DFT results

| Compound | Method | Remark | Result |
|---|---|---|---|
| single vanadium adatom on suspended monolayer HfSe₂ (1T polytype) without defects | RPBE on r2SCAN+rVV10 geometries | not checked against measurements | barrier to pass through the sheet from where it lands 1.93 eV |
| one Cu atom on free-standing monolayer 1H-MoS2 with a 21.8° tilt boundary of pentagons and heptagons, with Mo-Mo bonds | rev-vdW-DF2 on r2SCAN+rVV10 geometries | not checked against measurements; leaving the opening costs more | barrier to pass through the sheet from where it lands 1.17 eV; barrier to pass through the sheet from its deepest site 1.14 eV |
| single V atom on freestanding 1T-PtSe₂ monolayer with two Se vacancies at nearest sites on opposite faces | HSE06+rVV10 on r2SCAN+rVV10 geometries | not checked against measurements; may not be converged; a trap on the path costs more to leave; leaving the opening costs more | barrier to pass through the sheet from where it lands 0.53 eV |
| isolated Cs atom on free-standing monolayer h-BN with a tetravacancy (one N and its 3 neighbours removed) whose 6 rim sites are occupied by O | RPBE on r2SCAN+rVV10 geometries | not checked against measurements | barrier to pass through the sheet from where it lands 2.05 eV |
| Co on free-standing divacancy graphene | HSE06+rVV10 on r2SCAN+rVV10 geometries | not checked against measurements; leaving the opening costs more; this method shows no barrier at that structure | barrier to pass through the sheet from where it lands -0.06 eV |
| Ag/1H-MoSe₂ free-standing monolayer with one Se2 double vacancy, both Se atoms of a column removed (one Ag atom) | HSE06+rVV10 on r2SCAN+rVV10 geometries | not checked against measurements | barrier to pass through the sheet from where it lands 2.25 eV |
| single Ca atom on freestanding pristine monolayer 1H-WS₂ | r2SCAN+rVV10 | not checked against measurements; assumes that the spin changes freely | barrier to pass through the sheet from where it lands 7.34 eV |
| one Ru atom on unsupported 1H-MoS₂ monolayer at 6% biaxial tensile strain with a closest pair of S vacancies split between the two faces | HSE06+rVV10 on r2SCAN+rVV10 geometries | not checked against measurements; assumes that the spin changes freely; leaving the opening costs more | barrier to pass through the sheet from where it lands 0.44 eV; barrier to pass through the sheet from its deepest site 0.39 eV |
| one Ta atom on free-standing monolayer 1T-HfSe2 with two Se vacancies, one in each face and as close as they can be | r2SCAN+rVV10 | not checked against measurements; the empty opening is metastable | barrier to pass through the sheet from where it lands 1.31 eV |
| one Ni atom on suspended single-layer 1H-WS₂ with one O substituting for S on the upper side | HSE06+rVV10 on r2SCAN+rVV10 geometries | not checked against measurements | barrier to pass through the sheet from where it lands (from above) 4.06 eV; barrier to pass through the sheet from where it lands (from below) 4.57 eV |
| one Nb atom on free-standing monolayer 1T-PtSe2 with one Se vacancy in the upper face | rev-vdW-DF2 on r2SCAN+rVV10 geometries | not checked against measurements; from below, a trap on the path costs more to leave; assumes that the spin changes freely | barrier to pass through the sheet from where it lands (from above) 2.87 eV; barrier to pass through the sheet from where it lands (from below) 0.04 eV |
| free-standing defect-free H-phase MoS₂ monolayer with one Ag adatom, at 6% biaxial tensile strain | r2SCAN+rVV10 | not checked against measurements | barrier to pass through the sheet from where it lands 2.46 eV |